DFT results

| crystal | system | method | remark | energy change on moving the solute from its most stable site in bulk Cu to this site (negative if bound) [eV] |
|---|---|---|---|---|
| interstitial C impurity at an asymmetric Σ27 grain boundary in fcc Cu, (1 -4 1)/(-11 -4 5), misorientation 35.4° | site no. 35 of 65 in order of increasing energy from a machine-learning potential, 1.23 solutes per nm² | r2SCAN meta-GGA | not checked against measurements | -0.49 |